Simulation summary

Task: estimate the PBEsol result for As₂MoNb (space group P2₁/m).
Answer: electronic DOS in a window of about ±0.4 eV centered on the Fermi energy 0.566 states/eV per atom

Task: estimate the PBEsol result for CaIr₄Zr (space group Pmma) (superlattice period 2 + 2).
Answer: electronic DOS in a window of about ±0.4 eV centered on the Fermi energy 0.730 states/eV per atom

Q: What does PBEsol give for MoN₄Nb₂Ti (space group P-3m1) (superlattice period 1 + 1)?
A: The electronic DOS in a window of about ±0.4 eV centered on the Fermi energy is 0.465 states/eV per atom.

Q: What does PBEsol give for HfSi₂Ti (space group Pmc2₁) (superlattice period 1 + 1)?
A: The electronic DOS in a window of about ±0.4 eV centered on the Fermi energy is 0.352 states/eV per atom.

Q: What does MS2 give for NbWGeSi3 (space group Cm)?
A: The electronic DOS in a window of about ±0.4 eV centered on the Fermi energy is 0.256 states/eV per atom.

Q: What does PBE give for MnP-type palladium monosilicide (remark: doubtful: the average over energy may be far from the value at the Fermi level itself, and can even change the other way)?
A: The electronic DOS in a window of about ±0.4 eV centered on the Fermi energy is 0.263 states/eV per atom.

Task: estimate the r²SCAN result for MoTiV (space group Imma).
Answer: electronic DOS in a window of about ±0.4 eV centered on the Fermi energy 0.866 states/eV per atom

Task: estimate the LDA+SOC result for GeSi₃Ta₂Zr₂ (space group Pm).
Answer: electronic DOS in a window of about ±0.4 eV centered on the Fermi energy 0.473 states/eV per atom

Task: estimate the revTPSS result for Cu₂In₅Sn (space group P4mm).
Answer: electronic DOS in a window of about ±0.4 eV centered on the Fermi energy 0.379 states/eV per atom

Q: What does LDA give for Y2Al2SiGe (space group Amm2) (1 + 1 superlattice)?
A: The electronic DOS in a window of about ±0.4 eV centered on the Fermi energy is 0.286 states/eV per atom.

Task: estimate the PBEsol result for AgAl (space group Pbcm) (superlattice period 2 + 2).
Answer: electronic DOS in a window of about ±0.4 eV centered on the Fermi energy 0.249 states/eV per atom

Q: What does LDA give for AlAs₄Sb₃ (space group Pmm2)?
A: The electronic DOS in a window of about ±0.4 eV centered on the Fermi energy is 0.270 states/eV per atom.

Task: estimate the r2SCAN+D3(BJ) result for GePdPtSi (space group Pm) (superlattice period 1 + 1).
Answer: electronic DOS in a window of about ±0.4 eV centered on the Fermi energy 0.241 states/eV per atom

Q: What does PBEsol give for Mo6SiGe (space group F4132) (2 + 2 superlattice)?
A: The electronic DOS in a window of about ±0.4 eV centered on the Fermi energy is 0.444 states/eV per atom.

Task: estimate the LDA (VWN) result for LiMg (space group P-6m2) (superlattice period 1 + 1).
Answer: electronic DOS in a window of about ±0.4 eV centered on the Fermi energy 0.458 states/eV per atom

Q: What does r2SCAN+rVV10 give for dihafnium nitride (space group P4₂/mnm)?
A: The electronic DOS in a window of about ±0.4 eV centered on the Fermi energy is 0.373 states/eV per atom.

Task: estimate the LDA result for Al₂GaGeNi₄ (space group P4/mmm) (superlattice period 1 + 1).
Answer: electronic DOS in a window of about ±0.4 eV centered on the Fermi energy 0.390 states/eV per atom

Task: estimate the PBE result for Ag₅CuIn₂ (space group Pmm2).
Answer: electronic DOS in a window of about ±0.4 eV centered on the Fermi energy 0.323 states/eV per atom

Q: What does PBE give for As₄Mo₂TaW (space group Pmm2)?
A: The electronic DOS in a window of about ±0.4 eV centered on the Fermi energy is 0.514 states/eV per atom.

Task: estimate the PBE+SOC result for AlIn₂NSb₂ (space group I-4m2) (remark: doubtful: the average over energy may be far from the value at the Fermi level itself, and can even change the other way).
Answer: electronic DOS in a window of about ±0.4 eV centered on the Fermi energy 0.260 states/eV per atom

Task: estimate the PBEsol result for TiTaWVC2 (space group Pm) (1 + 1 superlattice) (remark: doubtful: the average over energy may be far from the value at the Fermi level itself, and can even change the other way).
Answer: electronic DOS in a window of about ±0.4 eV centered on the Fermi energy 0.481 states/eV per atom

Q: What does PBEsol give for AuCuPd (space group P2/m) (superlattice period 1 + 1)?
A: The electronic DOS in a window of about ±0.4 eV centered on the Fermi energy is 0.435 states/eV per atom.

Task: estimate the revPBE result for Mn₂Ni₃Pt₃ (space group Pmmm).
Answer: electronic DOS in a window of about ±0.4 eV centered on the Fermi energy 0.884 states/eV per atom, DOS spin polarization near EF 12.19 % and largest on-site spin moment 3.540 μB

Q: What does PW91 give for Nb6GaSb (space group Pm-3) (1 + 1 superlattice) (remark: doubtful)?
A: The electronic DOS in a window of about ±0.4 eV centered on the Fermi energy is 1.062 states/eV per atom.